Simulation summary

DD-RSH-CAM gives Ba at the Hf position (BaHf) in hafnium oxide (HfO2) (space group Pca21) a PL FWHM (300 K, electron capture, initial charge -1) of 0.82 eV.
DD-RSH-CAM gives Ru at the Al position (RuAl) in ordered Ga0.125Al0.875N (space group Cm) (ordered alloy, Wyckoff position 4b, coordinated by 4 N at an average distance of 1.89 Å) a luminescence band width at 300 K for capture of a hole by the defect with charge 0 of 0.62 eV.
DD-RSH-CAM predicts that Nb at the Ga position (NbGa) in beta-gallium oxide (space group C2/m) (4i lattice site, nearest-neighbour shell of 6 O atoms, mean separation 2.00 Å) (remark: a lower state may be missing) has a luminescence band width at 300 K for capture of a hole by the defect with charge +1 of 0.74 eV.
DD-RSH-CAM predicts that P at the N position (PN) in c-boron nitride has a PL FWHM (300 K, electron capture, initial charge +1) of 0.72 eV.